Ga on Al's site near the interface of Al2O3 on Al0.25Ga0.75N(0001), 1.2 Å into the amorphous Al2O3 from interface 2, the N face, (000-1), of Al0.25Ga0.75N against Al2O3, at a site bonded to 1 N + 4 O | TASK (remark: one site in one model; one charge is only metastable; the same calculation in HSE06 missed its lab check) | (+1/0) charge transition level above the VBM of Al0.25Ga0.75N: -0.30 eV
a Ga dangling bond (backed by three N) with Ge in place of the Ga near the interface of SiO2 on the polar faces of Al0.25Ga0.75N, 0.6 Å into the Al0.25Ga0.75N from interface 1, the metal face, (0001), of Al0.25Ga0.75N against SiO2 | DFT-HSE06 (remark: one site in one model; one charge is only metastable; includes a wider rearrangement of the stack; the carrier is trapped on other atoms nearby; this method missed its lab check) | (0/-1) charge transition level above the VBM of Al0.25Ga0.75N: 4.01 eV
an Al dangling bond (backed by three N) with Mg in place of the Al near the interface of Si3N4 on the polar faces of Al0.25Ga0.75N, 0.7 Å into the Al0.25Ga0.75N from interface 1, the metal face, (0001), of Al0.25Ga0.75N against Si3N4 | DFT-HSE06 (remark: one site in one model; one charge is only metastable; this method missed its lab check) | (0/-1) charge transition level above the VBM of Al0.25Ga0.75N: 4.21 eV | (-1/-2) charge transition level above the VBM of Al0.25Ga0.75N: 4.56 eV